DFT results

rhombohedral KNbO3 [R3m] / r²SCAN / computed largest energy gap near the Fermi level 2.741 eV / computed E_LUMO − E_HOMO 2.741 eV
Ta₃Nb₂C₅ [C2/m, No. 12] / GGA-PBEsol / E_form -0.66 eV atom⁻¹
MoPI [P63mc], sheet, 2 layers / r²SCAN+D3(BJ) / average distance from each atom to its closest neighbor 2.557 angstrom / height difference Δz between the highest and lowest atoms 9.801 angstrom / average interlayer spacing 6.351 angstrom
Hf₂NbN₃ [Cmcm, No. 63], (001) surface plane, 4.5 Å film / PET-OMAD-S (machine-learned potential) / γ_surf 1.21 J/m²
GeSb₂Se₄ [R3m, No. 160], 2D sheet, 2 layers / r²SCAN+rVV10 / cleavage energy Ecl 0.37 J/m²
ZrTiSi₂ [Pmn2₁, No. 31], (010) surface plane, 6.8 Å film / r²SCAN / work function Φ 2.60 eV
AlGaP2 [P-4m2] / LDA / mixing energy relative to GaP and AlP in the F4̄3m structure 2.814 meV atom⁻¹
C49 TiSi2 [Cmcm], neutral Ti vacancy, 30-atom cell, Si-rich / LAK (remark: doubtful: it includes the strain energy of another functional's geometry) / energy of formation 1.51 eV
TiSn₃Se₈ [P3̄m1, No. 164], point defect Bi_{Sn} (site 2 of 2), 1 in 9 / PBE+D3(BJ) / substitutional energy 0.89 eV
Ti4NbN5 [Immm] / PET-OMat-S (machine-learned potential) / atomic volume 9.9 Å^3/atom
NaNbS₂ [P6₃/mmc, No. 194] / GGA-PBE / E_form -1.26 eV atom⁻¹
SnSiO₄ [Cmmm, No. 65], (010) surface plane, 9.8 Å film / GGA-PBE / E_vac − E_CBM 5.79 eV
ScCu2InO4 [P-3m1] / r²SCAN / lattice constant a 3.266 angstrom / lattice parameter c 11.50 angstrom
HfWS2Se2 [P3m1] / r²SCAN+rVV10 / mean density of states in a window of roughly ±0.4 eV centred on EF 0.152 states/eV per atom
NiPt, slab cut parallel to the (110) plane, about 8 Å thick ({100} on the underlying cubic axes), with Sn for the outermost Pt / GGA-PBE / mean density of states in a window of roughly ±0.2 eV centred on EF 1.082 states/eV per atom
SnMoS₂Se₂ [Pm, No. 6], 2D sheet, 2 layers / PBE+D3(BJ) / work function Φ 5.60 eV